Computed values

Within LAK on r2SCAN geometries, an O atom (neighbours Ga at 1.83 Å (which has 3 O), Ga at 1.85 Å (4 O), Ga at 1.87 Å (5 O); 2.45 Å from the defect) at interstitial H (charge -1; as H on metal; nearest metals Ga at 1.6 Å, Ga at 2.3 Å, Ga at 2.5 Å, Ga at 2.7 Å and Ga at 3.0 Å) in amorphous mixed oxide of indium, gallium and zinc in the atomic proportions 2:3:1 (remark: such values missed their lab check; a learned potential made the glass; usually not the lowest form at this charge) is found to have a ¹⁷O quadrupole coupling C_Q (eQV_zz/h) of 4.21 MHz and an asymmetry parameter of the nuclear quadrupole interaction of 0.55. gaseous BMe3(thf) (name: trimethyl(tetrahydrofuran)boron) was studied in binary-encounter-Bethe (BEB) theory on Hartree-Fock orbitals with an ωB97M-V threshold (remark: not checked against measurements), where its peak position of the electron-impact ionization cross section equals 76 eV. Within r2SCAN, an In atom (neighbours O at 2.06, 2.11, 2.12, 2.15 and 2.29 Å; nearest metal Ga at 3.03 Å) in amorphous mixed oxide of indium, gallium and zinc in the atomic proportions 1:3:2 (no defects, quench #6) (remark: not checked against measurements; a learned potential made the glass) is found to have an initial-state indium 1s core-electron binding energy minus its mean value in the film without defects of 0.51 eV. Within RPBE on r2SCAN geometries, germanium in place of an ruthenium atom in amorphous Ru₅₀Zr₅₀ (mean across local environments, one per site) (remark: not checked against measurements; a learned potential made the glass; sites were chosen for an easy hop of the host's atom) is found to have an energy gained on bringing a Ru vacancy from far away to a neighbouring site of 0.09 eV and a migration barrier into a neighboring Ru vacancy of 1.08 eV. Within r2SCAN molecular dynamics, the recoil ejection of O from the surface of adsorbate-free α-Al₂O₃(0001) (1.37 nm² cell at 0 K, O with 3 O-Al bonds to the surface lying 0.14 Å below the highest atom, kick at 50° from the outward normal and a random open azimuth) (remark: not checked against measurements) is found to have a recoil energy threshold of 14.4 eV and an Eth(recoil)/E_removal(frozen atoms) of 1.53. a single Ag impurity atom in H-free SiOC glass with 9% C (q = +1, cell-to-cell mean) was studied in r2SCAN+rVV10 on r2SCAN geometries (remark: not checked against measurements; the glass is a bond-switching model), where its energy barrier to migrate 10 Å from the most stable site equals 0.81 eV. Within HSE06, C on O's site next to Sn on Hf's site in monoclinic HfO2 (P21/c) (on the O site with 4 Hf neighbours at a mean 2.20 Å, net spin 1 μB at charge -1 and 0 μB at charge -2) (remark: one charge is never the lowest (negative U); the host also self-traps holes; such energies were too low in their lab check) is found to have an Eem for hole capture at q = -2 (vertical, if radiative) of 2.05 eV and a vertical excitation energy from the VBM to the defect level, initial charge state -1 of 4.01 eV. Chromium in an interstitial position (Crᵢ) in germanium-I (at the measured lattice, charge +1, spin 5/2, about Td symmetry, nucleus: Ge with 4 Ge at 2.45 to 2.51 Å and 1 Cr at 2.86 Å, 2.86 Å from the atom with the most spin, mean of 6 alike) was studied in DD-PBE0 on HSE06 geometries (remark: the isotropic part lacks core polarization), where its a_iso(⁷³Ge) equals -1.44 MHz and its ⁷³Ge dipolar hyperfine constant T (A∥ = a_iso + 2T) equals -0.62 MHz. Ge at the [1-10] Σ19 (116) symmetric tilt grain boundary in bcc Mo (one segregated atom for every 0.61 nm² of boundary) was studied in RPBE (remark: only its sign in r2SCAN was checked against measurements), where its Rice-Wang change in work of separation per solute atom, solute at its most stable site on either fracture surface (negative if embrittling) equals -0.88 eV. Within LAK ΔSCF on r2SCAN geometries, a Zn atom (neighbours O at 1.90, 1.92, 1.99 and 2.08 Å; nearest metal Zn at 2.83 Å) in amorphous mixed oxide of indium, gallium and zinc in the atomic proportions 1:3:6 (no defects, quench #5) (remark: not checked against measurements; a learned potential made the glass) is found to have a Zn 2p XPS binding energy shift vs. the mean over Zn atoms in the defect-free film of -0.03 eV. The band of the rock of GeH3 bonded to Si (mixed with the motion of the slab's own bonds; 4 modes per cell) at the reacting site after the step Ge2H6(g) → GeH3* + GeH3* (at two neighbouring top atoms (bare Si and bare Si)) on otherwise H-terminated Si(111) (cell area 1.2 nm²) was studied in PBEsol (remark: the product may have lower forms; less sure, as it couples to atoms that were held), where its ω_harm (intensity-weighted mean) equals 452 1/cm. Within HISS, a Ge dangling bond back-bonded to three Ge atoms near the Al₂O₃/Ge(001) interface (0.7 Å into the Ge from interface 1, the upper (001) face of Ge against Al2O3, total charge 0, reaction: among the atoms of Ge-H + HF, a step that breaks Ge-F, Ge-H, Ge-O, Al-O, O-Al and O-H and forms Ge-O, Ge-O, Ge-F, Al-O, Al-O, Al-F and H-H) (remark: one path at one site in one model; a more direct path may be much lower; an end point may not be fully relaxed; may include a change elsewhere in the stack; the climb out of an intermediate well exceeds this barrier; more than one step, with one saddle converged; not checked against measurements) is found to have a reverse energy barrier of 1.17 eV. Within r2SCAN, an O vacancy near the interface of HfO2/SiO2 on Si(001) (1.8 Å into the amorphous HfO2 from interface 3, the second interface of SiO2 with HfO2, at a site bonded to 3 Hf) (remark: one site in one model; the glass itself may hold the carrier; a lower structure may be missing; the same calculation in HSE06 missed its lab check) is found to have an Et − Ev (+2/+1), Si of 0.65 eV. the reaction 19/2 HfSi(s) + HfCpCl3(g) → 19/4 HfSi2(s) + 5 HfC(s) + 3/4 HfCl4(g) + 5/2 H2(g) was studied in optB88-vdW//rev-vdW-DF2 (remark: this method missed its lab check, putting depositions too far uphill), where its electronic reaction energy ΔEr equals -2.90 eV, its ΔrG at 200 °C, pi = 1 bar for every gas equals -4.80 eV, its ΔrG at 300 °C, pi = 1 bar for every gas equals -5.04 eV and its ΔrG at 400 °C, pi = 1 bar for every gas equals -5.30 eV. Magnesium impurity atoms dissolved in Ta₂C (ditantalum carbide) (No. 164) (element-rich limits at μi = μi(pure element) or where a vacancy formation energy reaches zero, other compounds neglected) was studied in PBEsol on r2SCAN geometries (remark: the same calculation in r2SCAN missed its lab check), where its activation energy for Ta-vacancy-mediated diffusion at equilibrium under Ta-rich conditions, referenced to the most stable site equals 8.58 eV and its equilibrium activation energy for diffusion by the Ta vacancy mechanism, relative to its most stable site (C-rich limit) equals 7.58 eV. Within PBE0-D3(BJ)//ωB97X-D3(BJ), the gas-phase dissociative ionization e⁻ + W(CO)4(NMe3) → W(CO)3(NMe3) + CO⁺ + 2 e⁻ (remark: not checked against measurements) is found to have a 0 K thermochemical threshold energy of 15.90 eV. A surface O atom (bonded to H and 2 Zr; 0.2 Å below the adsorbate-free surface's top heavy atom) beside reacted EtSH (split into C2H5S (on Zr) and H (on O)) on bare (001) surface of monoclinic ZrO₂ (θ = 0.93 nm⁻²) was studied in HSE06 ΔSCF on r2SCAN+rVV10 geometries (remark: its lab check passed, but had no case like this; the surface is metastable, as it has a lower form; other products may be lower), where its EB(O 1s) (adsorbate-free surface E_vac = 0, calibrated to one experimental line) equals 536.95 eV and its O 1s core-level shift with respect to the substrate line equals 1.27 eV. the gas-phase reaction Ru(C2H5)Cp(CO)2 + Si(OH)2(OSiH3)2 → Ru(OSi(OH)(OSiH3)2)Cp(CO)2 + C2H6 (second reactant: a molecular model of a geminal silanol; surface modeled: silica) was studied in ωB97M-V//ωB97X-D3(BJ) (remark: not checked against measurements; DFT didn't confirm the whole path), where its H(TS) − ΣH(isolated starting reactants) at 298 K for step 1 of 2 on the singlet path equals 113.2 kJ/mol. Within rev-vdW-DF2, the band of the torsion of CH3 bonded to three Ru (one mode per cell) at the reacting site before the step Me* → CH2* + H* (earlier: Me is adsorbed alone) on bare Ru(0001) (1.0 nm² cell) (remark: not checked against measurements) is found to have an absolute IR intensity A per cell (E-field perpendicular to the surface) of 0.0 km/mol. Within transition-state theory with Eckart tunneling on ωB97M-V//ωB97X-D3(BJ) (ωB97X-V for some structures), the gas-phase reaction MoO2(acac)2 + SiH3NHSiH3 → MoO2(N(SiH3)2)(acac) + Hacac (second reactant: a molecular model of an imide bridge; surface modeled: silicon nitride; Hacac: acetylacetone (enol), acac: acetylacetonate) (remark: not checked against measurements) is found to have a log10(k∞/cm³ molecule⁻¹ s⁻¹) at 100 °C of -19.1, a log10(k∞/cm³ molecule⁻¹ s⁻¹) at 200 °C of -18.4, a log10(k∞/cm³ molecule⁻¹ s⁻¹) at 300 °C of -17.9 and a log10(k∞/cm³ molecule⁻¹ s⁻¹) at 400 °C of -17.5. The reaction 1/2 F2(g) → F(surface) on restructured C54 TiSi₂(001) with 15.3 F nm⁻² adsorbed on the initially bare surface (1.57 nm² surface cell) was studied in r2SCAN+rVV10 (remark: not checked against measurements; a rebuilt layer, which a real surface needn't reach), where its coverage-averaged reaction energy, 0 → this coverage equals -4.41 eV and its ΔEr averaged over the coverage interval starting at 11.5 nm⁻² and ending at this coverage equals -4.37 eV. Within harmonic transition-state theory on r2SCAN+rVV10//rev-vdW-DF2, Ta(CH₃O)₄(NH)* → Ta(CH₃O)₄* + NH* on the N-terminated ε-TaN(10-11) surface (remark: the same calculation in rev-vdW-DF2 missed its lab check on barriers) is found to have a base-10 logarithm of the forward reaction rate constant in s⁻¹ at 200 °C of 9.8, a base-10 logarithm of the forward reaction rate constant in s⁻¹ at 300 °C of 10.4, a base-10 logarithm of the forward reaction rate constant in s⁻¹ at 400 °C of 10.9 and a base-10 logarithm of the per-site reverse rate constant in s⁻¹ at 300 °C and unit coverages of 1.4. The oxygen-sulfur pair (O_C–S_C) in cubic diamond (carbon) (q = +1, S = 1/2, approximate Cs symmetry) was studied in DD-PBE0 on HSE06 geometries, where its net spin magnetization summed over all C sites equals 0.89 electrons, its net spin magnetization summed over all O sites equals 0.09 electrons and its net spin magnetization summed over all S sites equals 0.02 electrons. gaseous C6H18Cl2NSbSi2 (SMILES C[Si](C)(C)[N]([Sb]([Cl])[Cl])[Si](C)(C)C) (from the crystal with space group P-1, Z = 4 per primitive cell) was studied in rev-vdW-DF2, where its molecular dipole moment equals 3.78 D, its average antimony–chlorine bond length equals 2.401 Å, its average antimony–nitrogen bond length equals 2.036 Å, its average silicon–nitrogen bond length equals 1.777 Å and its average silicon–carbon bond length equals 1.881 Å. Within rev-vdW-DF2, an ordered monolayer of the carboxylic acid C13H10O2 (R-COOH → RCOO* + ½ H2, R = biphenyl-4-yl) on pristine NiAl(110) (3.46 molecules per square nanometre, with 2 in the computational cell) (remark: this kind of calculation missed its lab check; such changes were mostly too negative) is found to have a work function shift relative to the uncoated surface of -1.76 eV. Within r2SCAN, Al substituting for Mo at the (211) twin boundary in C11b MoSi2 (substituting for Mo 1.6 Å from the boundary plane, one solute atom per 0.85 nm²) (remark: not checked against measurements) is found to have a solute segregation energy, referenced to a substitutional site in bulk MoSi₂ (negative values favour segregation) of -1.33 eV. Within HSE06 on r2SCAN geometries, cubic BN (F-43m) with a 1.56% Zn fraction on the B sublattice (1.3×10²¹ cm⁻³) (neutral dopants on a regular lattice, r2SCAN cell of the dopant-free crystal, SOC off) (remark: not checked against measurements; its carriers are neither clearly free nor bound; the valence band edge is ill-defined) is found to have a doping-induced energy shift of the lowest VBM sublevel, minority spin of -0.259 eV, a minority-spin spectral weight of the lowest VBM sublevel of 61 %, a doping-induced shift of the second-lowest level of the split valence band edge (minority spin) of 0.614 eV and a minority-spin spectral weight of the second-lowest level of the split valence band edge of 36 %. Within r2SCAN-D4/SMD//B3LYP-D4, the conversion of SiF(OH)₂(CH₃) and S(O)₂(OH)(OOH) to SiF(OH)₂(OCH₃) and H₂SO₄ in an aqueous medium (in pure water, 1 M undissociated molecules, continuum solvation only) (remark: checked against only a few measurements) is found to have a change in Gibbs energy on reaction at 25 °C of -332.8 kJ/mol. Within ωB97M-V/C-PCM//B3LYP-D4 with no outer waters and a literature proton hydration energy, the aqueous equilibrium [Fe(C2O4)(H2O)4] ⇌ [Fe(C2O4)(OH)(H2O)3]⁻ + H⁺ (ligand, in any protonation state: oxalate) (remark: the same calculation in ωB97M-V/SMD missed its lab check) is found to have a negative base-10 logarithm of the acid dissociation constant at 25 °C of 10.1. The band of the Hf-O stretch of OH bonded to Hf (one mode per cell) at the reacting site after the step Hf-O-H* + AlMe3 → Hf-O-AlMe2* + CH4 (earlier: HfCl4 binds at O-H and loses Cl as HCl, then H2O replaces the grafted group's Cl with OH, releasing HCl (three times)) on α-cristobalite SiO2(101) with 4.9 single silanols per nm² (1.6 nm² cell) was studied in PBEsol (remark: not checked against measurements; the product may have lower forms; less sure, as it couples to atoms that were held; rough, from few k-points), where its total in-plane IR intensity per cell (both components added) equals 46 km/mol. Within r2SCAN+rVV10//rev-vdW-DF2, the reaction Ir(C2H4)2(Cp)* + H* → Ir(C2H4)2* + CpH* on Ir(211) precovered with 5.5 H per nm² (1.82 nm² cell) (remark: the same calculation in rev-vdW-DF2 missed its lab check on clean surfaces' barriers; an adsorbate's ring lies on the surface, and has nearly left its metal; an earlier saddle may be higher) is found to have a ΔE‡ from the separately adsorbed reactants of 0.76 eV. The reaction Zn-O + HCl → Zn-Cl + H-O of one molecule with one Zn-O bond in ZnSnO₃ glass (mean from a sample of 2 typical bonds) was studied in PBE0-D3(BJ) on r2SCAN+rVV10 geometries (remark: the same calculation in r2SCAN+rVV10 missed its lab check on reaction energies; a learned potential made the glass; the search is unsure in glasses with a metal; many such bonds gave no path; at some sites the attacked bond doesn't fully break; at some sites the energy may include a settling of the glass), where its overall reaction energy from the free gas molecule and guest-free glass to the product (negative if downhill) equals 0.37 eV.